According to r2SCAN+D3(BJ), trigonal HfSn2S5Se (P3m1, No. 156) has a cell parameter a of 3.676 angstrom and a cell parameter along the c axis of 17.95 angstrom.
At the rSCAN level, a neutral nitrogen interstitial defect in rhombohedral TiCrC2 (R-3m, No. 166) (28-atom cell) shows an average DOS within approximately ±0.4 eV of the Fermi level of 0.424 states/eV per atom, a spin polarization near EF of 41.19 %, a cell spin magnetic moment of 10.76 μB and a maximum local spin moment of 1.961 μB.
According to DFT-r2SCAN, In substituting for Hg (next to 3 S and 1 Te) in Hg3S2Te (P3m1) (1 in 12) has an energy of substitution of -0.7 eV.
At the DFT-PBEsol level, neutral antisite calcium on the magnesium sublattice (site 2 of 2) in rhombohedral CaMg4O5 (R-3m, No. 166) (40-atom cell) shows an average displacement of first-nearest-neighbor atoms away from the defect site of 0.097 angstrom and a largest atomic shift in the host crystal of 0.099 angstrom.
According to DFT-PBE, monoclinic MgSb2 (P21/m, No. 11) has a computed band gap of 0.0 eV.
According to PET-MAD-S 1.6 (machine-learned potential), B substituting for Si (next to 1 Ge and 3 Sn) in Sn2GeSi (P3m1) (1 in 8) has an energy of substitution of 0.9 eV.
According to DFT-HSE06, a (1 1 0)-oriented tetragonal PbSn4Te5 surface (I4/mmm, No. 139) (6.4 Å film) has an E_vac − E_CBM of 3.2 eV.
At the DFT (LDA) level, monoclinic Mg2Ti3SnO10 (Cm, No. 8) (remark: doubtful) shows an electron band mass of 2.70 m_0.
At the PET-MAD-S 1.6 (machine-learned potential) level, trigonal KTlTiF6 (P3m1, No. 156) shows a Hill-averaged shear modulus GH of 14.81 GPa, a Young's modulus (Voigt–Reuss–Hill average) of 38.99 GPa, a maximum phonon frequency at Γ (simulation cell) of 584.0 cm^-1, an excess enthalpy over a mechanical mixture of P-3m1 K2TiF6 and P-3m1 Tl2TiF6 of 4.374 meV/atom, a VRH Poisson's ratio of 0.316 and a vL (polycrystal) of 3.352 km/s.
According to PBE+D3(BJ), a neutral Ga vacancy in GaBAs2 (R3m) (28-atom cell, from the pure elements) (remark: doubtful: it includes the strain energy of another functional's geometry) has an E_f of 1.8 eV.
At the DFT-PBE level, an arsenic-on-germanium substitution (next to 1 Ge and 3 Si) in trigonal ordered Ge0.25Si0.75 (P3m1, No. 156) (1 in 9) shows an energy of substitution of 0.5 eV.
According to DFT-PBEsol, a tungsten-on-molybdenum substitution in triclinic dirubidium molybdate (Rb2MoO4) (P-1, No. 2) (1 in 4) has a cell parameter a of 6.232 angstrom, a b lattice parameter of 7.107 angstrom, a cell parameter along the c axis of 7.823 angstrom, an average distance from the dopant site to its 4 nearest neighbors of 1.794 angstrom and a ΔV/V (per-atom volumes) of 0.321 %.